DFT results

Crystal & Case & Functional & Remark & Energy of solution of silicon from α-cristobalite, releasing monoclinic HfO2 [eV per Si] & Magnitude of the dopant-induced change in the vacuum potential step across the slab [eV] \\
\hline
freestanding HfO2 membrane with (001) faces and 6 cation layers, derived from the antipolar orthorhombic Pbca polymorph & 10.0 × 5.2 × 5.0 Å indexing cell, bare, 1 Hf replaced by Si per 52 Å² cell, dopants in the middle layers & r2SCAN+rVV10 & not checked against measurements & 2.181 & 0.08 \\